SnGeS4 (No. 82)
functional: DFT (PBEsol)
volume per atom: 25.6 Å3/atom